Calculated properties

| compound | symmetry | system | theory | remark | result |
|---|---|---|---|---|---|
| bare (010) β-Ga2O3 | - | F atom (bonded to 2 Ga of the surface) of reacted HF (split into F (on Ga) and H (on O)), coverage 0.73 per nm² | PBEsol ΔSCF on r2SCAN+rVV10 geometries | its lab check passed, but had no case like this; the surface is metastable, as it has a lower form; other products may be lower | core-level F 1s binding energy (from the vacuum level of the adsorbate-free surface, calibrated to one measured line) 691.34 eV |
| alpha-Al2O3 | - | vanadium-on-Al substitution, charge 0, spin 1, about C3 symmetry, nucleus: V with 6 O at 1.94 to 2.03 Å, part of the defect and with the most spin | HSE | not checked against measurements | quadrupole coupling eQVzz/h of ⁵¹V -9.13 MHz; field-gradient asymmetry η 0.00 |
| AlN(0001) with a 3:4 ratio of adsorbed F to top-layer Al | - | surface Al atom (bonded to F and 3 N; 1.7 Å below the adsorbate-free surface's top heavy atom; one of 2 alike) beside intact adsorbed SiCl4, coverage 1.00 per nm² | r2SCAN ΔSCF on r2SCAN+rVV10 geometries | its lab check passed, but had no case like this; the slab has an unscreened polarization field; the slab's own field lowers the top's lines by roughly 0.55 eV against the substrate's; at best metastable, as a reacted form is lower; a bond of the surface opens | core-level Al 2p3/2 binding-energy shift (relative to the substrate's own line) -0.48 eV; initial-state part of the Al 2p3/2 shift (relative to the substrate's own line) -0.89 eV |
| monoclinic HfO2 | - | La-H pair (La_Hf–H_i), charge -2, C1 symmetry, local vibrational mode: the 3rd highest of 3 | r²SCAN | - | share of the mode's kinetic energy (on the defect's H) 0.85; share of the mode's kinetic energy (on an O 2.30 Å from the defect's H) 0.07; share of the mode's kinetic energy (on an O 2.25 Å from the defect's H) 0.03 |
| OH on unterminated 4H-SiC(11-20) | - | coverage 0.93 per nm², intact | r2SCAN+rVV10 | - | shortest bond from adsorbate O to surface Si 1.63 Å; largest change in O-H bond length on adsorption -0.008 Å |
| Rh(MeCp)(chd) adsorbed on Rh(211) precovered with 11.2 H per nm² | - | 1.78 nm² cell, chd: 1,3-cyclohexadiene | rev-vdW-DF2 | an adsorbate's ring lies on the surface, and has nearly left its metal | net Bader charge on the adsorbate 0.08 e; work function change on adsorption -1.33 eV; highest harmonic wavenumber of the adsorbate 3088 cm-1 |
| reaction hfac* → CHC(CF3)O* + CF3CO* on Ir(100) | - | hfac: hexafluoroacetylacetonate | harmonic transition-state theory on r2SCAN+rVV10//rev-vdW-DF2 | the same calculation in rev-vdW-DF2 missed its lab check on barriers | log10 of the forward rate constant in s⁻¹ (200 °C) 7.1; log10 of the forward rate constant in s⁻¹ (300 °C) 8.1; log10 of the forward rate constant in s⁻¹ (400 °C) 8.9; log10 of the backward rate constant in s⁻¹ (300 °C, per site at unit coverages) 0.7 |
| molybdenum carbide Mo2C | Pbcn, #60 | ζ-Fe2N-type structure, axes a < c < b, in tension along [100], other stresses relaxed | r²SCAN | - | strain energy (at 1% tensile strain) 1.3 meV/atom; strain energy (at 2.5% tensile strain) 7.4 meV/atom; strain energy (at 5% tensile strain) 27.2 meV/atom; strain energy (at 7.5% tensile strain) 56.1 meV/atom; strain energy (at 10% tensile strain) 91.6 meV/atom; strain energy (at 12.5% tensile strain) 131.6 meV/atom |
| Nb(110) surface carrying 26.1 adsorbed fluorine atoms per nm², with no termination before adsorption | - | 0.92 nm² cell | r2SCAN+rVV10 | a rebuilt layer, which a real surface needn't reach | mean Bader charge (added F bonded to 3 Nb) -0.74 e; mean F-Nb bond length (added F bonded to 3 Nb) 2.192 Å |
| vacuum-separated Hf0.5Zr0.5O2 (100) slab containing 8 cation planes and constructed from the tetragonal structure (space group P42/nmc) | - | indexed on a 3.6 × 3.6 × 5.2 Å cell, Hf and Zr in alternate planes, with 3 × (O replaced by 2 F) on each face per 37 Å² cell | PBEsol on r2SCAN+rVV10 geometries | not checked against measurements; it may have no barrier to the lower form; only metastable | magnitude of the difference between its faces' vacuum levels 0.09 eV |
| R3m-phase InGaZnO4 doped on the In site at Mn/(Mn + In) = 11.1 at.% (1.4×10²¹ Mn atoms/cm³) | - | crystal with Ga and Zn in separate layers, periodic array of neutral dopants, at the undoped r2SCAN lattice, no spin-orbit coupling | LAK on r2SCAN geometries | not checked against measurements | calculated mean energy of the majority-spin Mn d level in the gap (above the valence band edge) 0.98 eV; calculated bottom of the majority-spin Mn d level in the gap (above the valence band edge) 0.94 eV; calculated top of the majority-spin Mn d level in the gap (above the valence band edge) 1.03 eV; filling of the majority-spin Mn d level in the gap 100 %; share on Mn of the majority-spin Mn d level in the gap 54 % |
| inward diffusion of O at the Ni/Si-terminated NiSi(010) surface | - | axes b < a < c, the most weakly bound atom of an adsorbed layer of 10.4 O atoms/nm² (6 per cell), with the others left on the surface, from its most stable site on the surface to that up to 2.15 Å deep | r2SCAN+rVV10 + harmonic transition-state theory on rescaled rev-vdW-DF2 geometries and vibrations | not checked against measurements; a whole plane shifted sideways, so it may depend on the slab's size | log10 of the rate constant in s⁻¹ (200 °C) -14.7; log10 of the rate constant in s⁻¹ (300 °C) -9.8; log10 of the rate constant in s⁻¹ (400 °C) -6.4 |
| amorphous InGaZnO4 | - | reaction In-O + H2S → In-SH + H-O of one molecule with one In-O bond, at one 2.13 Å bond picked as typical, with the attacked In bonded to 6 O, and the leaving O to 1 Ga and 2 In at angles of 98° and 136° to the bond | r2SCAN on r2SCAN+rVV10 geometries | the same calculation in r2SCAN+rVV10 missed its lab check on reaction energies; a learned potential made the glass; other bonds change too; the search is unsure in glasses with a metal; the molecule falls apart with no barrier | reaction energy (from the free gas and the empty glass, negative if favourable) 2.10 eV |
| ordered Ga0.25Al0.75P | P-43m, #215 | Li-on-Al substitution, an ordered alloy | r²SCAN | the spin is unsure; this charge state isn't settled | local moment on the Li atom (charge 0, in its PAW sphere) 0.04 μB |
| interstitial H in amorphous In2O3 | - | 180-atom sample no. 4 | HISS + transition-state theory with r2SCAN prefactors | a learned potential made the glass; the activation energy is too high, to judge by measurements | log10 of the diffusivity's Arrhenius prefactor in cm²/s (charge +1, 100 to 400 °C) -1.0 |
| a-InGaZnO (In:Ga:Zn = 3:1:2) | - | O atom (bonded to 2 In and 2 Zn; 3.47 Å from the defect) at an O vacancy with one H 2.1 Å away (charge -1; as H on metal; the missing O was bonded to 3 In; the metals nearest to the vacant site are In at 1.8 Å, In at 2.1 Å, In at 2.5 Å, In at 3.7 Å and In at 3.7 Å) | r²SCAN | not checked against measurements; a learned potential made the glass; the structure isn't a minimum in HSE06; it may ionize in a larger cell; metals trap two of the electrons, and in HSE06 such forms are almost never as stable as charge +1; without the cell's charged background, about 0.2 eV higher per unit of positive charge; with the core hole its sign may differ | initial-state O 1s binding-energy shift (relative to its element's mean in the defect-free film) 0.06 eV; initial-state O 1s binding-energy shift (relative to the same atom without the defect) -0.01 eV |